First-principles data

We ran HSE06 on r2SCAN geometries on an In atom (bonded to 5 O; to 6 O without the defect; 2.33 Å from the defect) at an O vacancy (charge 0; the missing O was bonded to 1 In and 2 Ga; nearest metals Ga at 1.6 Å, Ga at 1.6 Å, In at 2.3 Å, Ga at 3.5 Å and Ga at 3.8 Å) in amorphous In-Ga-Zn-O (In:Ga:Zn = 2:3:1) (remark: such values missed their lab check, which had only other elements; a learned potential made the glass; the sign means little, as η is near 1) and found that its QCC C_Q for In-115 is 154 MHz.
When an In atom (bonded to 6 O at 2.06 to 2.32 Å) in amorphous In-Ga-Zn-O (In:Ga:Zn = 3:2:1) (undefected host, quenched structure no. 7) is calculated with HSE06 on r2SCAN geometries (remark: such values missed their lab check, which had only other elements; a learned potential made the glass), the QCC C_Q for In-115 is 236 MHz.